DFT-PBE predicts that CaCuV4O12 in P-1 has a magnetic moment of 0.1 μB per atom. DFT-PBEsol gives BaMn2Sb2 in I4/mmm (+2.4% uniaxial strain along [110]) (remark: not the ground state) a magnetic moment of 1.4 μB per atom. DFT-PBE predicts that AgTi₂ in P6₃/mmc, hexagonal has a magnetic moment of 0.6 μB per atom. DFT-r2SCAN gives a sheet of H2FeO2 (+1% biaxial strain in its plane) a magnetic moment of 0.8 μB per atom.